Calculated properties

Ru2Al3 [I4/mmm], interstitial B, under 1 bar each of B2H6 and H2, if no compound forms / r2SCAN (remark: not checked against measurements) / common logarithm of the equilibrium B-to-host atom ratio in solid solution at 100 °C -8.2 / common logarithm of the equilibrium B-to-host atom ratio in solid solution at 400 °C -2.5
V2AlC [P63/mmc], interstitial B, under 1 bar each of B2H6 and H2, if no compound forms / PBEsol on rescaled r2SCAN geometries (remark: not checked against measurements) / common logarithm of the equilibrium B-to-host atom ratio in solid solution at 100 °C -17.2 / common logarithm of the equilibrium B-to-host atom ratio in solid solution at 400 °C -7.2 / common logarithm of the equilibrium B-to-host atom ratio in solid solution at 800 °C -2.5
Ta2AlC [P63/mmc], interstitial B atom (B_i), B pushes one C aside and takes its lattice position, B2H6/H2 atmosphere at 1 bar of each gas, barring compound formation / r2SCAN+rVV10 on rescaled r2SCAN geometries (remark: not checked against measurements; the lowest interstitial has a host atom off its site, which may take a high barrier to reach; in the undisturbed crystal it would dissolve less, bind to vacancies more strongly and perhaps move faster; beyond the dilute limit, so only a formal value) / common logarithm of the equilibrium B-to-host atom ratio in solid solution at 400 °C -0.9 / common logarithm of the equilibrium B-to-host atom ratio in solid solution at 800 °C 1.5
WC [P-6m2], interstitial B atom (B_i), in 1 bar B2H6 + 1 bar H2, provided no compound precipitates / RPBE on rescaled r2SCAN geometries (remark: not checked against measurements) / common logarithm of the equilibrium B-to-host atom ratio in solid solution at 100 °C -6.6